r²SCAN gives V_Ge near the fully strained Si0.5Ge0.5/Si(001) heterointerface (d_int = 0.7 Å in Si0.5Ge0.5 (interface #1), 1NN shell: 1 Ge, 3 Si) (remark: one site in one model; a nearby site is lower; a lower state of another sort isn't counted; includes a wider rearrangement of the stack; the same calculation in HSE06 missed its lab check) a defect effective U parameter centered on charge state -1 of 0.08 eV.

TASK gives a Si dangling bond (backed by two Si and one Ge) near the interface of SiO2 on Si0.5Ge0.5(001) strained to Si (0.8 Å into the Si0.5Ge0.5 from interface 2) (remark: one site in one model; the same calculation in HSE06 failed its lab check on Si and SiC) a defect effective U parameter centered on charge state 0 of 0.98 eV.

r²SCAN predicts that oxygen vacancy near the a-HfO2/a-In2O3 interface (a-In2O3 side, 0.5 Å from interface 2, local coordination 1 Hf + 2 In) (remark: one site in one model; a nearby site is lower; a lower state of another sort isn't counted; not converged with the cell's size; a lower structure may be missing; the same calculation in HSE06 missed its lab check) has a defect effective U parameter centered on charge state +1 of -0.83 eV.

r²SCAN predicts that a Si dangling bond backed by two O and one Si near the SiO2/Si(110) interface (1.4 Å into the a-SiO2 from interface 1) (remark: one site in one model; the same calculation in HSE06 missed its lab check) has a defect effective U parameter centered on charge state 0 of 0.96 eV.

HSE06 (relaxed in HSE06) predicts that N_O in amorphous In-Zn oxide (In:Zn = 1:2) (site: O, original first shell: 3 Zn at 1.92/1.99/2.08 Å + 1 In at 2.10 Å) (remark: a learned potential made the glass; not checked against measurements, and a related check on crystals missed; one site in one model) has a correlation energy U including structural relaxation of -1.07 eV.

DD-PBE0 predicts that the O-site N dopant in a-InGaZnO4 (270 K/ps quench) (oxygen site, original nearest neighbors: Ga 1.89 Å, Zn 2.04 Å, Zn 2.04 Å, Zn 2.10 Å) (remark: a learned potential made the glass; not checked against measurements, and a related check on crystals missed; a single hole may be bound too weakly; one site in one model; may include the glass's own relaxation) has a correlation energy U including structural relaxation of -0.44 eV.

HSE06 gives near-interface H interstitial in Si4O5N2/Si(001) (4.3 Å from interface 1 in a-Si4O5N2, bonded to 1 N for q = +1 and to 1 Si for q = -1) (remark: one site in one model; this method missed its lab check) a defect effective U parameter centered on charge state 0 of -2.18 eV.

HSE06 (relaxed in HSE06) predicts that N_O in amorphous In-Zn oxide (In:Zn = 5:1) (In–O bond distances of 2.06, 2.13 and 2.24 Å at this oxygen site before the defect is introduced) (remark: a learned potential made the glass; not checked against measurements, and a related check on crystals missed; one site in one model; includes a lasting rearrangement of the glass) has a correlation energy U including structural relaxation of -0.10 eV.

HISS predicts that N on O's site in amorphous Ga-Zn oxide (Ga:Zn = 1:1) (at an O site originally bonded to Ga at 1.83 Å, Ga at 1.88 Å, Zn at 1.99 Å) (remark: a learned potential made the glass; not checked against measurements, and a related check on crystals missed; a single hole may be bound too weakly; one site in one model) has a correlation energy U including structural relaxation of 0.68 eV.

r²SCAN gives a Si vacancy near the interface of pseudomorphic Si0.75Ge0.25 on Si(001) (d_int = 0.7 Å in Si0.75Ge0.25 (interface #1), 1NN shell: 1 Ge, 3 Si) (remark: one site in one model; the same calculation in HSE06 missed its lab check) a defect effective U parameter centered on charge state +1 of 0.05 eV, a defect effective U parameter centered on charge state 0 of 0.47 eV and a defect effective U parameter centered on charge state -1 of 0.20 eV.

r²SCAN gives an O2 molecule at an interstitial site in amorphous InGaZnO with an In:Ga:Zn ratio of 1:1:4 (at a site beside a void where it rests at charge 0 as a triplet O2 molecule, with O bonded to Zn at 2.41 Å, and O bonded to Zn at 2.22 Å) (remark: a learned potential made the glass; not checked against measurements, and a related check on crystals missed; one site in one model) a correlation energy U including structural relaxation of 0.73 eV.

HISS predicts that the H interstitial near the interfaces of a ZrO2/SiO2/Si(001) gate stack (1.0 Å into the Si from interface 1, the upper (001) face of Si against SiO2, bonded to 2 Si at charge +1, bonded to 1 Zr at charge -1) (remark: one site in one model; a lower state of another sort isn't counted; its depth differs with its charge; the same calculation in HSE06 missed its lab check) has a defect effective U parameter centered on charge state 0 of -2.13 eV.